| Crystal | Symmetry | Theory | Remark | Excess enthalpy over a mechanical mixture of P63/mmc CaTe and P63/mmc ZnTe [meV atom⁻¹] |
|---|---|---|---|---|
| hexagonal Ca2ZnTe3 | P6322 | r2SCAN+SOC | doubtful: the cell and its end members may not have kept one structure | 82.88 |
| trigonal CaZnTe2 | P-31m | AM05 | doubtful: the cell and its end members may not have kept one structure | 80.86 |